Relaxed structures from a DFT study of the reaction O-InMe(dmp)* + H2O → O-In(OH)(dmp)* + CH4 (co-reactant's ligand exchange; following O-H* + InMe2(dmp) → O-InMe(dmp)* + CH4; the grafted In is bonded to one O of the surface; dmp = 3-dimethylaminopropyl) on α-cristobalite SiO2(101) with 4.9 single silanols per nm²

They can include metastable forms, forms that only their symmetry keeps from distorting, and reference structures, such as a clean host or a free molecule. Many lattices were held, and may come from another functional. Learned potentials proposed many of the starting structures, and made any amorphous part.

A slab (6 C, 30 H, 1 In, 1 N, 64 O and 32 Si atoms), relaxed in r2SCAN+rVV10 with the first 40 atoms held:
134
Lattice="12.8567 0 0 -2.0524 12.6918 0 0 0 25" pbc="T T F"
H 7.08 2.814 6
H 3.353 5.987 6
H -0.375 9.16 6
H 8.755 12.333 6
H 1.73 0.184 6.474
H 10.859 3.357 6.474
H 7.132 6.53 6.474
H 3.405 9.703 6.474
O 5.86 1.102 7.332
O 2.133 4.275 7.332
O 11.262 7.448 7.332
O 7.535 10.621 7.332
Si 6.589 2.542 7.355
Si 2.862 5.715 7.355
Si -0.866 8.888 7.355
Si 8.264 12.061 7.355
Si 2.254 0.295 7.843
O 9.267 0.518 7.774
Si 11.383 3.467 7.843
O 5.539 3.691 7.774
Si 7.656 6.64 7.843
O 1.812 6.864 7.774
Si 3.929 9.813 7.843
O 10.941 10.037 7.774
O 0 2.816 7.898
O 9.129 5.989 7.898
O 5.402 9.162 7.898
O 1.675 12.335 7.898
Si 5.232 0.017 8.345
O 2.383 1.84 8.29
Si 1.505 3.19 8.345
O 11.512 5.013 8.29
Si 10.634 6.363 8.345
O 7.785 8.186 8.29
Si 6.907 9.536 8.345
O 4.058 11.358 8.29
O 7.806 2.577 8.414
O 4.078 5.75 8.414
O 0.351 8.923 8.414
O 9.481 12.096 8.414
Si 10.777 11.238 8.848
Si 9.106 1.719 8.856
O 10.408 2.676 8.866
Si 5.377 4.891 8.858
O 6.682 5.845 8.867
Si 1.652 8.07 8.858
O 2.959 9.017 8.864
O -0.777 12.192 8.867
O 5.291 0.659 9.819
O 1.514 3.822 9.83
O 10.656 6.996 9.828
O 6.933 10.175 9.824
O 10.532 10.651 10.332
O 8.923 1.152 10.361
O 5.17 4.333 10.364
O 1.458 7.539 10.374
Si 4.571 0.395 11.235
O 9.172 5.334 11.229
O 5.472 8.495 11.223
O 1.709 11.69 11.151
O 0.015 2.189 11.255
Si 0.838 3.588 11.271
Si 9.962 6.75 11.257
Si 6.246 9.921 11.255
O 3.565 1.631 11.511
O -0.146 4.826 11.607
O 8.941 7.959 11.58
O 5.218 11.121 11.581
Si 9.353 1.359 11.911
Si 5.605 4.525 11.915
Si 1.892 7.795 11.918
Si 11.03 10.861 11.856
O -0.357 10.25 12.058
O 10.826 0.768 12.203
O 7.091 3.95 12.17
O 3.36 7.182 12.199
O -1.719 12.43 12.229
O 9.452 2.926 12.298
O 5.691 6.088 12.319
O 1.998 9.35 12.325
O 5.708 0.399 12.392
Si 12.384 1.127 12.389
O 1.993 3.573 12.405
Si 8.641 4.317 12.384
O 11.106 6.771 12.403
Si 4.922 7.504 12.393
O 7.399 9.944 12.394
Si 1.162 10.752 12.38
Si 3.312 2.679 12.718
Si -0.4 5.947 12.748
Si 8.722 9.077 12.734
Si 4.979 12.232 12.74
O 8.288 0.56 12.831
O 4.567 3.701 12.847
O 0.833 6.987 12.85
O 9.991 10.076 12.83
O 1.314 11.574 13.732
O 8.883 5.039 13.832
O 5.204 8.238 13.829
O -0.177 1.772 13.86
H 3.179 0.877 14.018
H 0.762 1.768 14.112
O 2.968 1.833 14.067
H 6.122 8.198 14.138
H 9.793 4.993 14.162
O -0.722 5.225 14.177
H 8.678 7.412 14.23
O 8.393 8.332 14.15
H 4.965 10.518 14.163
O 4.722 11.456 14.158
H -0.338 4.353 14.326
H 2.614 8.646 14.677
H -0.991 11.486 14.714
H -0.258 9.294 14.757
In 2.199 11.126 15.619
C 2.396 8.968 15.696
H 5.332 0.902 15.82
H 0.901 7.381 15.751
C -0.153 9.221 15.846
C -1.085 11.461 15.799
H 10.77 11.096 16.07
C 1.069 8.372 16.189
H -1.076 8.761 16.234
H -0.966 12.478 16.181
H 3.235 8.643 16.314
N -0.035 10.604 16.358
C 4.684 0.341 16.496
H 3.765 0.912 16.643
H 1.107 8.214 17.273
H 5.193 0.228 17.455
C -0.083 10.648 17.82
H 0.743 10.076 18.246
H -1.029 10.234 18.201
H 0.008 11.684 18.153

A slab (6 C, 30 H, 1 In, 1 N, 64 O and 32 Si atoms), relaxed in r2SCAN+rVV10 with the first 40 atoms held:
134
Lattice="12.8567 0 0 -2.0524 12.6918 0 0 0 25" pbc="T T F"
H 7.08 2.814 6
H 3.353 5.987 6
H -0.375 9.16 6
H 8.755 12.333 6
H 1.73 0.184 6.474
H 10.859 3.357 6.474
H 7.132 6.53 6.474
H 3.405 9.703 6.474
O 5.86 1.102 7.332
O 2.133 4.275 7.332
O 11.262 7.448 7.332
O 7.535 10.621 7.332
Si 6.589 2.542 7.355
Si 2.862 5.715 7.355
Si -0.866 8.888 7.355
Si 8.264 12.061 7.355
Si 2.254 0.295 7.843
O 9.267 0.518 7.774
Si 11.383 3.467 7.843
O 5.539 3.691 7.774
Si 7.656 6.64 7.843
O 1.812 6.864 7.774
Si 3.929 9.813 7.843
O 10.941 10.037 7.774
O 0 2.816 7.898
O 9.129 5.989 7.898
O 5.402 9.162 7.898
O 1.675 12.335 7.898
Si 5.232 0.017 8.345
O 2.383 1.84 8.29
Si 1.505 3.19 8.345
O 11.512 5.013 8.29
Si 10.634 6.363 8.345
O 7.785 8.186 8.29
Si 6.907 9.536 8.345
O 4.058 11.358 8.29
O 7.806 2.577 8.414
O 4.078 5.75 8.414
O 0.351 8.923 8.414
O 9.481 12.096 8.414
Si 10.779 11.239 8.844
Si 9.106 1.719 8.856
O 10.408 2.676 8.865
Si 5.376 4.891 8.859
O 6.682 5.844 8.868
Si 1.648 8.069 8.853
O 2.96 9.011 8.867
O -0.775 12.193 8.866
O 5.31 0.66 9.818
O 1.534 3.831 9.825
O 10.644 6.991 9.833
O 6.947 10.141 9.841
O 10.549 10.658 10.33
O 8.927 1.147 10.358
O 5.159 4.338 10.367
O 1.411 7.528 10.358
O 1.792 11.631 11.134
Si 4.613 0.358 11.238
O 0.043 2.175 11.218
Si 0.863 3.571 11.262
O 9.188 5.326 11.254
Si 9.98 6.742 11.279
O 5.533 8.456 11.288
Si 6.308 9.883 11.295
O 3.577 1.564 11.532
O -0.127 4.795 11.614
O 8.973 7.952 11.637
O 5.272 11.081 11.616
Si 11.082 10.874 11.84
Si 9.383 1.348 11.901
Si 5.612 4.491 11.916
Si 1.892 7.743 11.887
O -0.307 10.246 12.018
O 7.1 3.909 12.128
O 3.356 7.083 12.074
O 10.861 0.753 12.166
O -1.655 12.443 12.216
O 9.476 2.913 12.295
O 2.032 9.289 12.326
O 5.754 0.371 12.391
Si 12.415 1.122 12.361
O 2.02 3.536 12.393
Si 8.641 4.292 12.386
O 5.681 6.042 12.377
O 11.143 6.744 12.404
Si 4.895 7.451 12.382
O 7.456 9.909 12.434
Si 1.218 10.707 12.359
Si 3.327 2.633 12.72
O 8.335 0.54 12.834
O 4.589 3.643 12.847
Si -0.378 5.911 12.761
Si 8.81 9.085 12.793
O 10.052 10.118 12.83
Si 5.028 12.212 12.75
O 0.862 6.948 12.858
O 1.37 11.529 13.712
O -0.166 1.789 13.828
O 5.081 8.228 13.81
O 8.808 4.985 13.852
H 3.18 0.847 14.025
H 0.767 1.776 14.097
O 2.971 1.802 14.077
H 9.713 5.073 14.18
O -0.673 5.184 14.19
H 5.132 10.567 14.229
O 4.76 11.46 14.182
H -0.398 4.263 14.275
H 8.333 7.54 14.324
O 8.73 8.416 14.265
H 4.536 7.928 14.546
H 2.612 8.654 14.629
H -0.926 11.407 14.676
H -0.182 9.233 14.77
In 2.263 11.114 15.59
H 5.351 0.907 15.748
C 2.466 8.948 15.671
H 0.991 7.345 15.812
C -1.019 11.412 15.761
C -0.07 9.184 15.86
H 10.841 11.045 16.041
H -0.907 12.441 16.114
C 1.161 8.352 16.212
H 3.329 8.622 16.259
H -0.987 8.723 16.259
N 0.039 10.579 16.343
C 4.76 0.329 16.46
H 3.838 0.877 16.668
H 1.221 8.235 17.3
H 5.329 0.221 17.384
C -0.02 10.654 17.805
H 0.069 11.698 18.114
H -0.97 10.25 18.186
H 0.802 10.092 18.251

A slab (6 C, 30 H, 1 In, 1 N, 64 O and 32 Si atoms), relaxed in r2SCAN+rVV10 with the first 40 atoms held:
134
Lattice="12.8567 0 0 -2.0524 12.6918 0 0 0 25" pbc="T T F"
H 7.08 2.814 6
H 3.353 5.987 6
H -0.375 9.16 6
H 8.755 12.333 6
H 1.73 0.184 6.474
H 10.859 3.357 6.474
H 7.132 6.53 6.474
H 3.405 9.703 6.474
O 5.86 1.102 7.332
O 2.133 4.275 7.332
O 11.262 7.448 7.332
O 7.535 10.621 7.332
Si 6.589 2.542 7.355
Si 2.862 5.715 7.355
Si -0.866 8.888 7.355
Si 8.264 12.061 7.355
Si 2.254 0.294 7.843
O 9.266 0.518 7.774
Si 11.383 3.467 7.843
O 5.539 3.691 7.774
Si 7.656 6.64 7.843
O 1.812 6.864 7.774
Si 3.929 9.813 7.843
O 10.942 10.037 7.774
O 0 2.816 7.898
O 9.129 5.989 7.898
O 5.402 9.162 7.898
O 1.675 12.335 7.898
Si 5.232 0.017 8.345
O 2.383 1.84 8.29
Si 1.505 3.19 8.345
O 11.512 5.013 8.29
Si 10.634 6.363 8.345
O 7.785 8.186 8.29
Si 6.907 9.536 8.345
O 4.058 11.358 8.29
O 7.806 2.577 8.414
O 4.078 5.75 8.414
O 0.351 8.923 8.414
O 9.48 12.096 8.414
Si 10.776 11.238 8.848
Si 9.106 1.719 8.857
O 10.408 2.676 8.866
Si 5.376 4.891 8.858
O 6.682 5.845 8.867
Si 1.652 8.07 8.858
O 2.959 9.017 8.865
O -0.777 12.192 8.867
O 5.292 0.659 9.819
O 1.516 3.824 9.829
O 10.657 6.996 9.828
O 6.933 10.177 9.824
O 10.533 10.652 10.333
O 8.923 1.154 10.362
O 5.168 4.331 10.363
O 1.459 7.537 10.374
Si 4.574 0.394 11.236
O 9.177 5.332 11.229
O 5.476 8.494 11.221
O 1.714 11.688 11.153
O 0.022 2.187 11.254
Si 0.842 3.587 11.271
Si 9.966 6.749 11.258
Si 6.248 9.921 11.255
O 3.567 1.629 11.515
O -0.145 4.823 11.608
O 8.943 7.956 11.582
O 5.22 11.119 11.584
Si 9.356 1.359 11.911
Si 5.608 4.523 11.912
Si 1.896 7.793 11.917
Si 11.033 10.86 11.857
O -0.353 10.25 12.058
O 10.83 0.768 12.2
O 7.093 3.946 12.162
O 3.365 7.181 12.198
O -1.716 12.429 12.232
O 9.455 2.926 12.301
O 5.696 6.086 12.315
O 2.001 9.347 12.324
O 5.713 0.4 12.392
Si 12.388 1.127 12.389
O 1.998 3.575 12.403
Si 8.642 4.315 12.382
O 11.111 6.77 12.404
Si 4.927 7.502 12.39
O 7.403 9.944 12.392
Si 1.167 10.75 12.381
Si 3.315 2.68 12.719
Si -0.396 5.946 12.749
Si 8.725 9.076 12.734
Si 4.983 12.232 12.742
O 8.294 0.558 12.832
O 4.57 3.7 12.847
O 0.838 6.985 12.85
O 9.995 10.073 12.83
O 1.321 11.567 13.736
O 8.877 5.039 13.831
O 5.213 8.234 13.826
O -0.176 1.775 13.859
H 3.184 0.883 14.027
H 0.762 1.769 14.114
O 2.969 1.838 14.07
H 6.132 8.194 14.132
H 9.784 4.99 14.168
O -0.716 5.224 14.179
H 8.677 7.411 14.23
O 8.395 8.332 14.151
H 4.966 10.523 14.169
O 4.725 11.461 14.162
H -0.339 4.349 14.324
H 2.684 8.647 14.663
H -0.98 11.346 14.682
H -0.18 9.181 14.756
In 2.208 11.112 15.619
C 2.473 8.961 15.686
H 1.042 7.318 15.785
C -0.077 9.122 15.846
C -1.091 11.323 15.764
H 5.3 0.904 15.855
H 10.777 10.915 16.021
H -1.023 12.346 16.142
C 1.176 8.324 16.201
H -0.983 8.631 16.235
H 3.332 8.662 16.289
N -0.014 10.514 16.346
C 4.649 0.329 16.516
H 3.718 0.885 16.647
H 1.224 8.192 17.287
H 5.141 0.22 17.484
C -0.084 10.571 17.808
H -0.033 11.613 18.128
H -1.021 10.131 18.18
H 0.756 10.034 18.252

A slab (6 C, 32 H, 1 In, 1 N, 65 O and 32 Si atoms), relaxed in r2SCAN+rVV10 with the first 40 atoms held:
137
Lattice="12.8567 0 0 -2.0524 12.6918 0 0 0 25" pbc="T T F"
H 7.08 2.814 6
H 3.353 5.987 6
H -0.375 9.16 6
H 8.755 12.333 6
H 1.73 0.184 6.474
H 10.859 3.357 6.474
H 7.132 6.53 6.474
H 3.405 9.703 6.474
O 5.86 1.102 7.332
O 2.133 4.275 7.332
O 11.262 7.448 7.332
O 7.535 10.621 7.332
Si 6.589 2.542 7.355
Si 2.862 5.715 7.355
Si -0.866 8.888 7.355
Si 8.264 12.061 7.355
Si 2.254 0.294 7.843
O 9.266 0.518 7.774
Si 11.383 3.467 7.843
O 5.539 3.691 7.774
Si 7.656 6.64 7.843
O 1.812 6.864 7.774
Si 3.929 9.813 7.843
O 10.942 10.037 7.774
O 0 2.816 7.898
O 9.129 5.989 7.898
O 5.402 9.162 7.898
O 1.675 12.335 7.898
Si 5.232 0.017 8.345
O 2.383 1.84 8.29
Si 1.505 3.19 8.345
O 11.512 5.013 8.29
Si 10.634 6.363 8.345
O 7.785 8.186 8.29
Si 6.907 9.536 8.345
O 4.058 11.358 8.29
O 7.806 2.577 8.414
O 4.078 5.75 8.414
O 0.351 8.923 8.414
O 9.48 12.096 8.414
Si 9.11 1.724 8.842
Si 10.778 11.238 8.849
O 10.409 2.68 8.866
Si 5.377 4.889 8.855
O 6.678 5.849 8.868
Si 1.65 8.069 8.861
O 2.96 9.015 8.866
O -0.774 12.191 8.868
O 5.272 0.612 9.841
O 1.547 3.848 9.818
O 10.671 7.013 9.819
O 6.889 10.157 9.843
O 8.943 1.151 10.343
O 5.188 4.284 10.344
O 10.534 10.661 10.336
O 1.444 7.535 10.373
O 0.116 2.14 11.181
O 9.138 5.389 11.196
Si 9.976 6.774 11.246
Si 4.598 0.353 11.285
Si 0.883 3.568 11.255
O 5.466 8.532 11.348
Si 6.261 9.944 11.314
O 1.786 11.626 11.303
O 3.573 1.574 11.564
O -0.163 4.748 11.605
O 8.982 7.999 11.578
O 5.271 11.168 11.688
Si 11.076 10.85 11.85
Si 9.446 1.427 11.855
Si 5.649 4.481 11.885
Si 1.897 7.72 11.922
O -0.328 10.198 12.016
O 10.897 0.788 12.137
O 7.137 3.903 12.144
O 3.368 7.08 12.134
O 9.57 2.998 12.197
O 5.744 6.054 12.239
O -1.655 12.418 12.235
Si 12.459 1.123 12.339
Si 8.675 4.335 12.343
O 5.764 0.433 12.415
O 2.034 3.562 12.393
O 11.122 6.741 12.388
Si 4.913 7.426 12.4
O 2.004 9.249 12.411
O 7.445 9.967 12.415
Si 1.172 10.659 12.485
Si 3.344 2.666 12.736
Si -0.41 5.878 12.74
Si 8.764 9.096 12.75
O 8.375 0.703 12.82
O 4.614 3.673 12.835
O 0.855 6.872 12.834
O 10.029 10.099 12.841
Si 5.084 12.36 12.766
O -0.139 1.833 13.788
O 8.918 5.022 13.805
O 5.09 7.983 13.925
O 1.234 11.393 13.886
H 0.789 1.825 14.079
O 2.995 1.879 14.121
H 9.834 4.988 14.122
H 3.237 0.935 14.156
O -0.776 5.154 14.157
H 8.738 7.421 14.237
H 5.995 8.131 14.231
O 8.457 8.343 14.162
H -0.424 4.265 14.291
O 5.004 11.735 14.277
H -1.36 12.045 14.691
H 0.582 8.253 14.889
H 5.564 12.171 14.925
H 3.851 8.957 15.015
H 11.156 9.81 15.003
H 4.116 10.466 15.043
O 3.613 9.764 15.501
C -1.519 12.194 15.759
C 0.6 8.588 15.931
In 1.41 10.601 15.89
H 10.261 12.33 15.945
H 1.053 0.415 16.064
C 11.237 9.798 16.095
H 11.487 7.687 16.198
H 3.152 12.621 16.368
H 1.27 7.912 16.468
C -0.809 8.576 16.519
H 10.21 9.757 16.495
N -0.971 11.06 16.49
H 3.587 0.483 16.812
C 2.229 12.332 16.877
H -0.768 8.519 17.613
C -1.057 11.289 17.929
H 2.455 12.15 17.929
H -0.537 12.216 18.18
H 10.752 11.367 18.262
H -0.58 10.472 18.474

A slab (6 C, 32 H, 1 In, 1 N, 65 O and 32 Si atoms), relaxed in r2SCAN+rVV10 with the first 40 atoms held:
137
Lattice="12.8567 0 0 -2.0524 12.6918 0 0 0 25" pbc="T T F"
H 7.08 2.814 6
H 3.353 5.987 6
H -0.375 9.16 6
H 8.755 12.333 6
H 1.73 0.184 6.474
H 10.859 3.357 6.474
H 7.132 6.53 6.474
H 3.405 9.703 6.474
O 5.86 1.102 7.332
O 2.133 4.275 7.332
O 11.262 7.448 7.332
O 7.535 10.621 7.332
Si 6.589 2.542 7.355
Si 2.862 5.715 7.355
Si -0.866 8.888 7.355
Si 8.264 12.061 7.355
Si 2.254 0.294 7.843
O 9.266 0.518 7.774
Si 11.383 3.467 7.843
O 5.539 3.691 7.774
Si 7.656 6.64 7.843
O 1.812 6.864 7.774
Si 3.929 9.813 7.843
O 10.942 10.037 7.774
O 0 2.816 7.898
O 9.129 5.989 7.898
O 5.402 9.162 7.898
O 1.675 12.335 7.898
Si 5.232 0.017 8.345
O 2.383 1.84 8.29
Si 1.505 3.19 8.345
O 11.512 5.013 8.29
Si 10.634 6.363 8.345
O 7.785 8.186 8.29
Si 6.907 9.536 8.345
O 4.058 11.358 8.29
O 7.806 2.577 8.414
O 4.078 5.75 8.414
O 0.351 8.923 8.414
O 9.48 12.096 8.414
Si 10.772 11.238 8.848
Si 9.108 1.721 8.853
O 10.409 2.679 8.863
Si 5.378 4.89 8.853
O 6.68 5.847 8.867
Si 1.651 8.068 8.854
O 2.957 9.017 8.868
O -0.773 12.185 8.869
O 5.303 0.639 9.829
O 1.543 3.826 9.827
O 10.683 7.006 9.822
O 6.89 10.158 9.839
O 5.179 4.303 10.346
O 10.488 10.67 10.333
O 8.945 1.158 10.355
O 1.454 7.515 10.364
O 0.123 2.107 11.217
O 9.19 5.336 11.188
Si 9.997 6.739 11.25
O 1.802 11.64 11.208
Si 4.642 0.364 11.272
Si 0.886 3.535 11.265
O 5.493 8.524 11.348
Si 6.276 9.949 11.319
O 3.598 1.571 11.559
O -0.15 4.726 11.614
O 8.984 7.943 11.589
O 5.28 11.153 11.707
Si 11.057 10.827 11.838
Si 9.416 1.383 11.889
Si 5.658 4.495 11.881
Si 1.911 7.696 11.905
O -0.325 10.192 11.889
O 7.141 3.903 12.111
O 10.886 0.762 12.15
O 3.387 7.092 12.15
O 9.554 2.956 12.256
Si 8.682 4.309 12.341
O 5.756 6.06 12.263
Si 1.163 10.666 12.34
O -1.668 12.379 12.275
O 5.757 0.391 12.435
Si 12.443 1.087 12.369
O 2.042 3.544 12.399
O 11.146 6.717 12.392
Si 4.937 7.441 12.415
O 1.987 9.242 12.382
O 7.486 9.95 12.396
Si 3.369 2.669 12.723
Si -0.387 5.857 12.748
O 8.351 0.654 12.836
O 4.621 3.689 12.83
O 0.875 6.866 12.84
Si 8.778 9.054 12.751
O 10.076 10.021 12.849
Si 5.066 12.291 12.865
O -0.144 1.787 13.825
O 8.883 5.04 13.793
O 1.225 11.333 13.79
O 5.108 8.013 13.937
H 3.344 0.957 14.135
H 0.789 1.788 14.094
O 3.043 1.881 14.118
H 9.778 4.98 14.158
O -0.71 5.133 14.176
H 8.66 7.355 14.193
H 6.011 8.224 14.215
O 8.464 8.301 14.163
H -0.431 4.212 14.259
O 5.007 11.72 14.348
H 6.959 2.69 14.679
H 4.365 11.045 14.713
H -0.902 8.748 14.783
H 3.961 9.118 15.074
In 1.514 9.81 15.207
H 5.406 2.828 15.526
O 3.516 9.889 15.463
H 6.322 1.291 15.56
C 6.398 2.379 15.561
H 0.032 7.51 15.634
C -0.207 8.572 15.611
H 2.236 0.063 15.842
H -1.227 11.075 16.276
H 6.923 2.709 16.458
H 3.838 0.175 16.599
C 0.755 12.535 16.743
C -0.775 9.079 16.938
H 11.019 8.823 17.029
N 0.729 11.087 16.99
C -0.669 10.597 17.088
H 2.371 0.392 17.589
H -0.273 8.587 17.778
H -1.106 10.935 18.039
H 2.539 11.095 18.054
C 1.508 10.767 18.196
H 1.514 9.69 18.367
H 1.081 11.266 19.076

A slab (6 C, 32 H, 1 In, 1 N, 65 O and 32 Si atoms), relaxed in r2SCAN+rVV10 with the first 40 atoms held:
137
Lattice="12.8567 0 0 -2.0524 12.6918 0 0 0 25" pbc="T T F"
H 7.08 2.814 6
H 3.353 5.987 6
H -0.375 9.16 6
H 8.755 12.333 6
H 1.73 0.184 6.474
H 10.859 3.357 6.474
H 7.132 6.53 6.474
H 3.405 9.703 6.474
O 5.86 1.102 7.332
O 2.133 4.275 7.332
O 11.262 7.448 7.332
O 7.535 10.621 7.332
Si 6.589 2.542 7.355
Si 2.862 5.715 7.355
Si -0.866 8.888 7.355
Si 8.264 12.061 7.355
Si 2.254 0.294 7.843
O 9.266 0.518 7.774
Si 11.383 3.467 7.843
O 5.539 3.691 7.774
Si 7.656 6.64 7.843
O 1.812 6.864 7.774
Si 3.929 9.813 7.843
O 10.942 10.037 7.774
O 0 2.816 7.898
O 9.129 5.989 7.898
O 5.402 9.162 7.898
O 1.675 12.335 7.898
Si 5.232 0.017 8.345
O 2.383 1.84 8.29
Si 1.505 3.19 8.345
O 11.512 5.013 8.29
Si 10.634 6.363 8.345
O 7.785 8.186 8.29
Si 6.907 9.536 8.345
O 4.058 11.358 8.29
O 7.806 2.577 8.414
O 4.078 5.75 8.414
O 0.351 8.923 8.414
O 9.48 12.096 8.414
Si 9.105 1.721 8.848
O 10.409 2.675 8.866
Si 5.377 4.891 8.856
O 6.681 5.846 8.866
Si 1.651 8.071 8.862
O 2.961 9.015 8.865
Si 10.775 11.238 8.851
O -0.774 12.188 8.868
O 5.302 0.621 9.832
O 1.539 3.802 9.84
O 10.675 7.001 9.823
O 6.91 10.169 9.831
O 8.904 1.155 10.345
O 10.51 10.675 10.34
O 5.178 4.318 10.355
O 1.45 7.56 10.385
O 0.089 2.103 11.235
O 9.201 5.308 11.192
O 5.499 8.466 11.25
O 1.79 11.604 11.225
Si 4.609 0.332 11.257
Si 0.888 3.513 11.284
Si 9.993 6.721 11.25
Si 6.265 9.896 11.281
O 3.576 1.552 11.514
O -0.13 4.718 11.636
O 8.966 7.917 11.59
O 5.238 11.084 11.664
Si 9.393 1.362 11.873
Si 5.642 4.493 11.898
Si 1.9 7.749 11.934
Si 11.045 10.828 11.859
O -0.342 10.196 11.968
O 10.854 0.723 12.095
O 7.132 3.915 12.126
O 3.377 7.134 12.152
O 9.522 2.923 12.274
O 5.716 6.051 12.319
O -1.694 12.381 12.305
O 5.753 0.383 12.407
Si 12.398 1.077 12.371
O 2.039 3.48 12.425
Si 8.677 4.297 12.353
O 11.145 6.71 12.387
Si 4.931 7.46 12.397
O 7.438 9.913 12.393
Si 1.145 10.691 12.429
O 1.972 9.276 12.451
Si 3.379 2.611 12.72
Si 8.747 9.034 12.743
O 8.337 0.595 12.818
O 4.619 3.649 12.83
Si -0.383 5.859 12.754
O 0.868 6.878 12.838
O 10.021 10.025 12.831
Si 5.048 12.253 12.769
O -0.276 1.786 13.832
O 8.899 5.03 13.799
O 1.172 11.522 13.78
H 3.126 0.774 13.937
O 5.146 8.163 13.853
O 3.196 1.746 14.094
H 9.798 4.971 14.155
O -0.72 5.154 14.187
H 8.662 7.354 14.216
H 6.056 8.194 14.182
O 8.424 8.289 14.158
H -0.567 8.767 14.178
H 0.537 1.58 14.311
H -0.411 4.246 14.302
O 4.91 11.631 14.27
H 4.712 10.689 14.352
H 1.303 7.824 15.079
C -1.007 8.776 15.176
H 3.309 9.486 15.21
H 11.088 9.557 15.214
H 4.685 1.045 15.315
H 3.725 12.631 15.329
H 11.359 7.803 15.351
O 5.033 0.308 15.841
In 1.339 11.178 15.9
C 1.081 8.012 16.133
H -1.13 12.296 16.079
N 0.025 9.041 16.176
C 2.922 9.732 16.207
H 2.15 0.834 16.469
H 0.7 7.069 16.557
C -0.205 12.489 16.631
H 3.076 7.63 16.765
C 2.36 8.46 16.834
H 3.742 10.154 16.793
C -0.586 9.116 17.504
H -1.344 9.901 17.511
H -0.406 12.352 17.696
H -1.059 8.16 17.777
H 2.174 8.607 17.904
H 0.165 9.361 18.258

A slab (6 C, 32 H, 1 In, 1 N, 65 O and 32 Si atoms), relaxed in r2SCAN+rVV10 with the first 40 atoms held:
137
Lattice="12.8567 0 0 -2.0524 12.6918 0 0 0 25" pbc="T T F"
H 7.08 2.814 6
H 3.353 5.987 6
H -0.375 9.16 6
H 8.755 12.333 6
H 1.73 0.184 6.474
H 10.859 3.357 6.474
H 7.132 6.53 6.474
H 3.405 9.703 6.474
O 5.86 1.102 7.332
O 2.133 4.275 7.332
O 11.262 7.448 7.332
O 7.535 10.621 7.332
Si 6.589 2.542 7.355
Si 2.862 5.715 7.355
Si -0.866 8.888 7.355
Si 8.264 12.061 7.355
Si 2.254 0.294 7.843
O 9.266 0.518 7.774
Si 11.383 3.467 7.843
O 5.539 3.691 7.774
Si 7.656 6.64 7.843
O 1.812 6.864 7.774
Si 3.929 9.813 7.843
O 10.942 10.037 7.774
O 0 2.816 7.898
O 9.129 5.989 7.898
O 5.402 9.162 7.898
O 1.675 12.335 7.898
Si 5.232 0.017 8.345
O 2.383 1.84 8.29
Si 1.505 3.19 8.345
O 11.512 5.013 8.29
Si 10.634 6.363 8.345
O 7.785 8.186 8.29
Si 6.907 9.536 8.345
O 4.058 11.358 8.29
O 7.806 2.577 8.414
O 4.078 5.75 8.414
O 0.351 8.923 8.414
O 9.48 12.096 8.414
Si 9.105 1.721 8.847
O 10.41 2.673 8.867
Si 5.378 4.892 8.855
O 6.681 5.847 8.866
Si 1.651 8.07 8.861
O 2.961 9.014 8.865
Si 10.775 11.239 8.851
O -0.774 12.189 8.868
O 5.301 0.623 9.832
O 1.538 3.793 9.844
O 10.678 7.002 9.823
O 6.915 10.168 9.832
O 8.89 1.154 10.342
O 10.515 10.679 10.342
O 5.188 4.324 10.358
O 1.448 7.552 10.381
O 9.229 5.292 11.191
O 5.501 8.465 11.245
O 1.793 11.607 11.229
Si 4.613 0.335 11.259
O 0.092 2.107 11.263
Si 0.901 3.512 11.297
Si 10.004 6.713 11.252
Si 6.271 9.891 11.281
O 3.586 1.557 11.525
O -0.115 4.72 11.646
O 8.967 7.899 11.598
O 5.245 11.077 11.667
Si 9.397 1.347 11.865
Si 5.66 4.501 11.898
Si 1.909 7.741 11.927
Si 11.053 10.823 11.862
O -0.334 10.19 11.968
O 10.858 0.695 12.051
O 7.149 3.918 12.123
O 3.384 7.119 12.137
O 9.534 2.905 12.277
O 5.737 6.059 12.322
O -1.691 12.372 12.328
O 5.763 0.382 12.404
Si 12.392 1.064 12.375
O 2.057 3.485 12.432
Si 8.698 4.284 12.353
O 11.157 6.712 12.387
Si 4.934 7.458 12.391
O 1.989 9.27 12.436
O 7.443 9.898 12.396
Si 1.157 10.681 12.427
Si 3.4 2.624 12.728
Si 8.754 9.023 12.746
O 8.349 0.58 12.821
O 4.638 3.663 12.832
Si -0.372 5.863 12.76
O 0.88 6.881 12.844
O 10.028 10.015 12.828
Si 5.053 12.248 12.77
O 12.551 1.777 13.836
O 8.923 5.016 13.798
O 5.129 8.17 13.847
O 1.189 11.494 13.786
H 3.132 0.807 13.953
O 3.263 1.768 14.111
H 9.825 4.962 14.147
O -0.717 5.166 14.195
H 8.673 7.351 14.226
H 6.033 8.196 14.19
O 8.446 8.289 14.17
H -0.537 8.745 14.172
H -0.364 4.278 14.337
H 4.705 10.682 14.34
O 4.905 11.624 14.27
H 0.281 1.355 14.474
H 1.334 7.84 15.125
C -1 8.75 15.159
H 11.084 9.521 15.175
H 4.674 1.034 15.316
H 11.377 7.772 15.327
H 3.331 9.517 15.332
H 3.704 12.611 15.341
O 5.013 0.296 15.849
In 1.309 11.184 15.907
H -1.194 12.197 15.947
C 1.073 8.021 16.172
N 0.004 9.036 16.182
H 2.017 0.826 16.267
C 2.893 9.761 16.308
C -0.301 12.487 16.512
H 0.69 7.071 16.58
H 3.048 7.663 16.877
C 2.321 8.485 16.917
H 3.678 10.201 16.927
C -0.64 9.115 17.493
H -1.427 9.871 17.465
H -0.536 12.435 17.576
H -1.087 8.148 17.774
H 2.095 8.632 17.98
H 0.082 9.401 18.26
